rev-vdW-DF2 gives the reaction Ru(dmpd)2* + H* → Ru(dmpd)* + Hdmpd* on Ru(0001) (Hdmpd: 2,4-dimethyl-1,3-pentadiene, dmpd: 2,4-dimethylpentadienyl) (remark: this method missed its lab check; the saddle is only one stage's, and another may be higher; DFT didn't follow the whole path) an ETS − EIS, with the reactants adsorbed separately as the initial state of 0.90 eV.
rev-vdW-DF2 predicts that the surface reaction MoF6(ads) + H(ads) → MoF5(ads) + HF(ads) on Mo(321) bearing 10.8 preadsorbed H per nm² (cell cross-section 1.11 nm^2) (remark: this method missed its lab check on clean surfaces' barriers; an adsorbed state may be short-lived; a ligand has nearly left the adsorbed molecule; the barrier may be too low, as DFT didn't follow the whole path; only an estimate, as no saddle converged) has an ETS − EIS, with the reactants adsorbed separately as the initial state of 1.55 eV.